Calculated properties

compound; system; theory; remark; initial-state Si 2p core-level shift ΔE_B with respect to the perfect crystal for the atom at 4.1 Å from the defect centre [eV]; initial-state Si 2p core-level shift ΔE_B with respect to the perfect crystal for the atom at 4.5 Å from the defect centre [eV]; Si 2p binding-energy shift from the defect-free crystal in the initial-state approximation (average of 2 atoms 4.8 Å from the defect center) [eV]; initial-state Si 2p core-level shift ΔE_B with respect to the perfect crystal for the atom at 5.1 Å from the defect centre [eV]; Si 2p binding-energy shift from the defect-free crystal in the initial-state approximation (average of 2 atoms 5.3 Å from the defect center) [eV]; initial-state Si 2p core-level shift ΔE_B with respect to the perfect crystal for the atom at 7.3 Å from the defect centre [eV]
Si; tin at a substitutional site neighboring the nitrogen interstitial, q = -1; r2SCAN meta-GGA; "such values missed their lab check; one k-point can split like atoms by about 0.3 eV; the frozen core may make Si's shifts 10 to 20% too large"; -0.13; -0.26; -0.39; -0.08; -0.35; -0.39